PBEsol+D3 gives In6Te3Se2S (P1, No. 1) (remark: doubtful: it includes the strain energy of another functional's geometry) an energy of mixing from In2TeSe and In2TeS in the Cm structure of -0.068 meV/atom.